- CH3CHI(ads) on F-precovered Ir(111) with an F areal density of 11.6 × 10^14 cm⁻², surface cell area 1.03 nm²: optB88-vdW//rev-vdW-DF2 (remark: the same calculation in rev-vdW-DF2 missed its lab check on clean surfaces) formation energy (against CH4(g), HI(g) and H2(g)) -0.80 eV